Q: What does AMSET without the carriers' screening of phonons (r2SCAN's bands fitted to HSE06's, with spin-orbit coupling) give for rhombohedral MgSeTeZn (space group R3m, No. 160)?
A: The fraction of hole scattering due to polar phonons in the pure crystal at 600 K is 93 %, the AMSET peak σS² along the most favorable axis divided by σS² along the least favorable axis at equal p-type doping and 600 K is 43.4, the doping-optimised p-type AMSET power factor along the most favourable axis at 600 K is 8.2 μW/(cm K²), the AMSET electrical conductivity at 600 K for a hole concentration of 10¹⁹ cm⁻³ is 34 S/cm and the hole drift mobility μ computed using AMSET at a carrier density of 10¹⁹ cm⁻³ and 600 K is 21 cm2/V·s.

Task: estimate the AMSET without the carriers' screening of phonons (r2SCAN's bands fitted to HSE06's, with spin-orbit coupling) result for Cu2InGaSeS3 (space group P1).
Answer: fraction of hole scattering due to polar phonons in the pure crystal at 600 K 95 %, AMSET peak σS² along the most favorable axis divided by σS² along the least favorable axis at equal p-type doping and 600 K 1.0, doping-optimised p-type AMSET power factor along the most favourable axis at 600 K 28.7 μW/(cm K²), AMSET electrical conductivity at 600 K for a hole concentration of 10¹⁹ cm⁻³ 25 S/cm and hole drift mobility μ computed using AMSET at a carrier density of 10¹⁹ cm⁻³ and 600 K 16 cm2/V·s

Q: What does AMSET without the carriers' screening of phonons (r2SCAN's bands fitted to HSE06's, with spin-orbit coupling) give for rhombohedral MgSb2Te4 (space group R-3m, No. 166)?
A: The fraction of hole scattering due to polar phonons in the pure crystal at 600 K is 97 %, the AMSET peak σS² along the most favorable axis divided by σS² along the least favorable axis at equal p-type doping and 600 K is 4.3, the doping-optimised p-type AMSET power factor along the most favourable axis at 600 K is 5.3 μW/(cm K²), the AMSET electrical conductivity at 600 K for a hole concentration of 10¹⁹ cm⁻³ is 128 S/cm and the hole drift mobility μ computed using AMSET at a carrier density of 10¹⁹ cm⁻³ and 600 K is 79 cm2/V·s.

Q: What does AMSET without the carriers' screening of phonons (r2SCAN's bands fitted to HSE06's, with spin-orbit coupling) give for RhTe6Br3 (space group R-3c)?
A: The fraction of hole scattering due to polar phonons in the pure crystal at 600 K is 95 %, the AMSET peak σS² along the most favorable axis divided by σS² along the least favorable axis at equal p-type doping and 600 K is 1.4, the doping-optimised p-type AMSET power factor along the most favourable axis at 600 K is 9.0 μW/(cm K²), the AMSET electrical conductivity at 600 K for a hole concentration of 10¹⁹ cm⁻³ is 15 S/cm and the hole drift mobility μ computed using AMSET at a carrier density of 10¹⁹ cm⁻³ and 600 K is 10 cm2/V·s.

Task: estimate the AMSET without the carriers' screening of phonons (r2SCAN's bands fitted to HSE06's, with spin-orbit coupling) result for antiperovskite NSbSr3.
Answer: fraction of hole scattering due to polar phonons in the pure crystal at 600 K 99 %, AMSET peak σS² along the most favorable axis divided by σS² along the least favorable axis at equal p-type doping and 600 K 1.0, doping-optimised p-type AMSET power factor along the most favourable axis at 600 K 4.5 μW/(cm K²), AMSET electrical conductivity at 600 K for a hole concentration of 10¹⁹ cm⁻³ 35 S/cm and hole drift mobility μ computed using AMSET at a carrier density of 10¹⁹ cm⁻³ and 600 K 22 cm2/V·s

Task: estimate the AMSET without the carriers' screening of phonons (r2SCAN's bands fitted to HSE06's, with spin-orbit coupling) result for In2Te2Se (space group Cc).
Answer: fraction of hole scattering due to polar phonons in the pure crystal at 600 K 93 %, AMSET peak σS² along the most favorable axis divided by σS² along the least favorable axis at equal p-type doping and 600 K 1.6, doping-optimised p-type AMSET power factor along the most favourable axis at 600 K 8.0 μW/(cm K²), AMSET electrical conductivity at 600 K for a hole concentration of 10¹⁹ cm⁻³ 19 S/cm and hole drift mobility μ computed using AMSET at a carrier density of 10¹⁹ cm⁻³ and 600 K 12 cm2/V·s

Task: estimate the AMSET without the carriers' screening of phonons (r2SCAN's bands fitted to HSE06's, with spin-orbit coupling) result for Bi3AlS6 (space group Cmc21).
Answer: fraction of hole scattering due to polar phonons in the pure crystal at 600 K 96 %, AMSET peak σS² along the most favorable axis divided by σS² along the least favorable axis at equal p-type doping and 600 K 3.0, doping-optimised p-type AMSET power factor along the most favourable axis at 600 K 12.0 μW/(cm K²), AMSET electrical conductivity at 600 K for a hole concentration of 10¹⁹ cm⁻³ 4 S/cm and hole drift mobility μ computed using AMSET at a carrier density of 10¹⁹ cm⁻³ and 600 K 2 cm2/V·s

Task: estimate the AMSET without the carriers' screening of phonons (r2SCAN's bands fitted to HSE06's, with spin-orbit coupling) result for monoclinic NaSb (space group P2_1/c, No. 14).
Answer: fraction of hole scattering due to polar phonons in the pure crystal at 600 K 95 %, AMSET peak σS² along the most favorable axis divided by σS² along the least favorable axis at equal p-type doping and 600 K 3.9, doping-optimised p-type AMSET power factor along the most favourable axis at 600 K 16.7 μW/(cm K²), AMSET electrical conductivity at 600 K for a hole concentration of 10¹⁹ cm⁻³ 13 S/cm and hole drift mobility μ computed using AMSET at a carrier density of 10¹⁹ cm⁻³ and 600 K 8 cm2/V·s

Task: estimate the AMSET without the carriers' screening of phonons (r2SCAN's bands fitted to HSE06's, with spin-orbit coupling) result for half-Heusler RhScTe.
Answer: fraction of hole scattering due to polar phonons in the pure crystal at 600 K 95 %, AMSET peak σS² along the most favorable axis divided by σS² along the least favorable axis at equal p-type doping and 600 K 1.0, doping-optimised p-type AMSET power factor along the most favourable axis at 600 K 30.9 μW/(cm K²), AMSET electrical conductivity at 600 K for a hole concentration of 10¹⁹ cm⁻³ 163 S/cm and hole drift mobility μ computed using AMSET at a carrier density of 10¹⁹ cm⁻³ and 600 K 102 cm2/V·s

Q: What does AMSET without the carriers' screening of phonons (r2SCAN's bands fitted to HSE06's, with spin-orbit coupling) give for half-Heusler LiZnAs (space group F-43m)?
A: The fraction of hole scattering due to polar phonons in the pure crystal at 600 K is 93 %, the AMSET peak σS² along the most favorable axis divided by σS² along the least favorable axis at equal p-type doping and 600 K is 1.0, the doping-optimised p-type AMSET power factor along the most favourable axis at 600 K is 25.2 μW/(cm K²), the AMSET electrical conductivity at 600 K for a hole concentration of 10¹⁹ cm⁻³ is 66 S/cm and the hole drift mobility μ computed using AMSET at a carrier density of 10¹⁹ cm⁻³ and 600 K is 41 cm2/V·s.

Q: What does AMSET without the carriers' screening of phonons (r2SCAN's bands fitted to HSE06's, with spin-orbit coupling) give for ε-lutetium sulfide?
A: The fraction of hole scattering due to polar phonons in the pure crystal at 600 K is 99 %, the AMSET peak σS² along the most favorable axis divided by σS² along the least favorable axis at equal p-type doping and 600 K is 1.6, the doping-optimised p-type AMSET power factor along the most favourable axis at 600 K is 5.2 μW/(cm K²), the AMSET electrical conductivity at 600 K for a hole concentration of 10¹⁹ cm⁻³ is 7 S/cm and the hole drift mobility μ computed using AMSET at a carrier density of 10¹⁹ cm⁻³ and 600 K is 4 cm2/V·s.

Task: estimate the AMSET without the carriers' screening of phonons (r2SCAN's bands fitted to HSE06's, with spin-orbit coupling) result for tetragonal Ca2OSb2Sr2 (space group I4/mmm, No. 139).
Answer: fraction of hole scattering due to polar phonons in the pure crystal at 600 K 98 %, AMSET peak σS² along the most favorable axis divided by σS² along the least favorable axis at equal p-type doping and 600 K 2.8, doping-optimised p-type AMSET power factor along the most favourable axis at 600 K 7.9 μW/(cm K²), AMSET electrical conductivity at 600 K for a hole concentration of 10¹⁹ cm⁻³ 26 S/cm and hole drift mobility μ computed using AMSET at a carrier density of 10¹⁹ cm⁻³ and 600 K 16 cm2/V·s

Q: What does AMSET without the carriers' screening of phonons (r2SCAN's bands fitted to HSE06's, with spin-orbit coupling) give for chalcopyrite ZnSiAs2 (space group I-42d)?
A: The fraction of hole scattering due to polar phonons in the pure crystal at 600 K is 88 %, the AMSET peak σS² along the most favorable axis divided by σS² along the least favorable axis at equal p-type doping and 600 K is 1.1, the doping-optimised p-type AMSET power factor along the most favourable axis at 600 K is 41.9 μW/(cm K²), the AMSET electrical conductivity at 600 K for a hole concentration of 10¹⁹ cm⁻³ is 123 S/cm and the hole drift mobility μ computed using AMSET at a carrier density of 10¹⁹ cm⁻³ and 600 K is 77 cm2/V·s.

Q: What does AMSET without the carriers' screening of phonons (r2SCAN's bands fitted to HSE06's, with spin-orbit coupling) give for tetragonal MgP2Sn (space group I-42d, No. 122)?
A: The fraction of hole scattering due to polar phonons in the pure crystal at 600 K is 88 %, the AMSET peak σS² along the most favorable axis divided by σS² along the least favorable axis at equal p-type doping and 600 K is 1.0, the doping-optimised p-type AMSET power factor along the most favourable axis at 600 K is 28.2 μW/(cm K²), the AMSET electrical conductivity at 600 K for a hole concentration of 10¹⁹ cm⁻³ is 32 S/cm and the hole drift mobility μ computed using AMSET at a carrier density of 10¹⁹ cm⁻³ and 600 K is 20 cm2/V·s.

Task: estimate the AMSET without the carriers' screening of phonons (r2SCAN's bands fitted to HSE06's, with spin-orbit coupling) result for Li2ZnGeTe4 (space group I-4).
Answer: fraction of hole scattering due to polar phonons in the pure crystal at 600 K 93 %, AMSET peak σS² along the most favorable axis divided by σS² along the least favorable axis at equal p-type doping and 600 K 1.1, doping-optimised p-type AMSET power factor along the most favourable axis at 600 K 13.0 μW/(cm K²), AMSET electrical conductivity at 600 K for a hole concentration of 10¹⁹ cm⁻³ 36 S/cm and hole drift mobility μ computed using AMSET at a carrier density of 10¹⁹ cm⁻³ and 600 K 23 cm2/V·s

Task: estimate the AMSET without the carriers' screening of phonons (r2SCAN's bands fitted to HSE06's, with spin-orbit coupling) result for chalcopyrite zinc tin arsenide.
Answer: fraction of hole scattering due to polar phonons in the pure crystal at 600 K 82 %, AMSET peak σS² along the most favorable axis divided by σS² along the least favorable axis at equal p-type doping and 600 K 1.1, doping-optimised p-type AMSET power factor along the most favourable axis at 600 K 44.5 μW/(cm K²), AMSET electrical conductivity at 600 K for a hole concentration of 10¹⁹ cm⁻³ 162 S/cm and hole drift mobility μ computed using AMSET at a carrier density of 10¹⁹ cm⁻³ and 600 K 101 cm2/V·s

Task: estimate the AMSET without the carriers' screening of phonons (r2SCAN's bands fitted to HSE06's, with spin-orbit coupling) result for tetragonal GeIn2N4Zn (space group I-42m, No. 121).
Answer: fraction of hole scattering due to polar phonons in the pure crystal at 600 K 91 %, AMSET peak σS² along the most favorable axis divided by σS² along the least favorable axis at equal p-type doping and 600 K 1.3, doping-optimised p-type AMSET power factor along the most favourable axis at 600 K 24.5 μW/(cm K²), AMSET electrical conductivity at 600 K for a hole concentration of 10¹⁹ cm⁻³ 15 S/cm and hole drift mobility μ computed using AMSET at a carrier density of 10¹⁹ cm⁻³ and 600 K 10 cm2/V·s

Task: estimate the AMSET without the carriers' screening of phonons (r2SCAN's bands fitted to HSE06's, with spin-orbit coupling) result for BiS2 (space group C2/m).
Answer: fraction of hole scattering due to polar phonons in the pure crystal at 600 K 97 %, AMSET peak σS² along the most favorable axis divided by σS² along the least favorable axis at equal p-type doping and 600 K 5.6, doping-optimised p-type AMSET power factor along the most favourable axis at 600 K 27.2 μW/(cm K²), AMSET electrical conductivity at 600 K for a hole concentration of 10¹⁹ cm⁻³ 28 S/cm and hole drift mobility μ computed using AMSET at a carrier density of 10¹⁹ cm⁻³ and 600 K 17 cm2/V·s

Q: What does AMSET without the carriers' screening of phonons (r2SCAN's bands fitted to HSE06's, with spin-orbit coupling) give for wurtz-kesterite Ag2S4SiZn?
A: The fraction of hole scattering due to polar phonons in the pure crystal at 600 K is 93 %, the AMSET peak σS² along the most favorable axis divided by σS² along the least favorable axis at equal p-type doping and 600 K is 1.4, the doping-optimised p-type AMSET power factor along the most favourable axis at 600 K is 4.8 μW/(cm K²), the AMSET electrical conductivity at 600 K for a hole concentration of 10¹⁹ cm⁻³ is 4 S/cm and the hole drift mobility μ computed using AMSET at a carrier density of 10¹⁹ cm⁻³ and 600 K is 3 cm2/V·s.

Q: What does AMSET without the carriers' screening of phonons (r2SCAN's bands fitted to HSE06's, with spin-orbit coupling) give for monoclinic P2Se6TlY (space group P2_1, No. 4)?
A: The fraction of hole scattering due to polar phonons in the pure crystal at 600 K is 94 %, the AMSET peak σS² along the most favorable axis divided by σS² along the least favorable axis at equal p-type doping and 600 K is 3.7, the doping-optimised p-type AMSET power factor along the most favourable axis at 600 K is 4.6 μW/(cm K²), the AMSET electrical conductivity at 600 K for a hole concentration of 10¹⁹ cm⁻³ is 7 S/cm and the hole drift mobility μ computed using AMSET at a carrier density of 10¹⁹ cm⁻³ and 600 K is 5 cm2/V·s.

Q: What does AMSET without the carriers' screening of phonons (r2SCAN's bands fitted to HSE06's, with spin-orbit coupling) give for tetragonal Ca3Se4Sn (space group P4/mmm, No. 123)?
A: The fraction of hole scattering due to polar phonons in the pure crystal at 600 K is 98 %, the AMSET peak σS² along the most favorable axis divided by σS² along the least favorable axis at equal p-type doping and 600 K is 1000, the doping-optimised p-type AMSET power factor along the most favourable axis at 600 K is 13.1 μW/(cm K²), the AMSET electrical conductivity at 600 K for a hole concentration of 10¹⁹ cm⁻³ is 117 S/cm and the hole drift mobility μ computed using AMSET at a carrier density of 10¹⁹ cm⁻³ and 600 K is 73 cm2/V·s.

Q: What does AMSET without the carriers' screening of phonons (r2SCAN's bands fitted to HSE06's, with spin-orbit coupling) give for orthorhombic phospham (space group P2_12_12_1, No. 19)?
A: The fraction of hole scattering due to polar phonons in the pure crystal at 600 K is 97 %, the AMSET peak σS² along the most favorable axis divided by σS² along the least favorable axis at equal p-type doping and 600 K is 1.8, the doping-optimised p-type AMSET power factor along the most favourable axis at 600 K is 2.9 μW/(cm K²), the AMSET electrical conductivity at 600 K for a hole concentration of 10¹⁹ cm⁻³ is 8 S/cm and the hole drift mobility μ computed using AMSET at a carrier density of 10¹⁹ cm⁻³ and 600 K is 5 cm2/V·s.

Q: What does AMSET without the carriers' screening of phonons (r2SCAN's bands fitted to HSE06's, with spin-orbit coupling) give for orthorhombic bismuth sulfide (space group Pnma, No. 62)?
A: The fraction of hole scattering due to polar phonons in the pure crystal at 600 K is 95 %, the AMSET peak σS² along the most favorable axis divided by σS² along the least favorable axis at equal p-type doping and 600 K is 2.6, the doping-optimised p-type AMSET power factor along the most favourable axis at 600 K is 9.4 μW/(cm K²), the AMSET electrical conductivity at 600 K for a hole concentration of 10¹⁹ cm⁻³ is 4 S/cm and the hole drift mobility μ computed using AMSET at a carrier density of 10¹⁹ cm⁻³ and 600 K is 2 cm2/V·s.

Task: estimate the AMSET without the carriers' screening of phonons (r2SCAN's bands fitted to HSE06's, with spin-orbit coupling) result for orthorhombic Li2O2Pt (space group Immm, No. 71).
Answer: fraction of hole scattering due to polar phonons in the pure crystal at 600 K 98 %, AMSET peak σS² along the most favorable axis divided by σS² along the least favorable axis at equal p-type doping and 600 K 10.6, doping-optimised p-type AMSET power factor along the most favourable axis at 600 K 12.3 μW/(cm K²), AMSET electrical conductivity at 600 K for a hole concentration of 10¹⁹ cm⁻³ 4 S/cm and hole drift mobility μ computed using AMSET at a carrier density of 10¹⁹ cm⁻³ and 600 K 3 cm2/V·s